Simulation summary

FeC6O4Cl2·3H2O (C2/c) was studied in r2SCAN+U+rVV10, where its net magnetic moment μ equals 0.18 Bohr magnetons per atom.

YbIrGe (Pnma) was studied in r2SCAN meta-GGA, where its net magnetic moment μ equals 0.00 Bohr magnetons per atom.

KCoVCl6 (C2) was studied in r2SCAN+U+rVV10, where its net magnetic moment μ equals 0.11 Bohr magnetons per atom.

Ba3Sr2Ag3 (Cmcm) was studied in r2SCAN meta-GGA, where its net magnetic moment μ equals 0.09 Bohr magnetons per atom.

Within r2SCAN meta-GGA, FeNi5Pd6 (P2/m) is found to have a net magnetic moment μ of 0.80 Bohr magnetons per atom.

ZrTi3Sb2 (Pmc21) was studied in r2SCAN meta-GGA, where its net magnetic moment μ equals 0.00 Bohr magnetons per atom.

Within r2SCAN meta-GGA, Ca3Mn3N5 (P-1) is found to have a net magnetic moment μ of 0.00 Bohr magnetons per atom.

MgCrTeO6 (P-31c) was studied in r2SCAN meta-GGA, where its net magnetic moment μ equals 0.22 Bohr magnetons per atom.